orthorhombic In₂CuMnS₄ in Pmm2 by LDA (remark: doubtful: it includes the strain energy of another functional's geometry) -> configurational energy (I-42m ordering taken as zero) 9.953 meV per atom
tetragonal MgTl₂HfTe₄ in P4₂/mcm by LDA (remark: doubtful: it includes the strain energy of another functional's geometry) -> configurational energy (I-42m ordering taken as zero) 69.62 meV per atom
monoclinic Au₂CuAlTe₄ in C2 by MS-B86bl (remark: doubtful: it includes the strain energy of another functional's geometry) -> configurational energy (I-42m ordering taken as zero) 6.267 meV per atom
orthorhombic AgCuAl₂Se₄ in Pmm2 by B3LYP (remark: doubtful: it includes the strain energy of another functional's geometry) -> configurational energy (I-42m ordering taken as zero) -0.333 meV per atom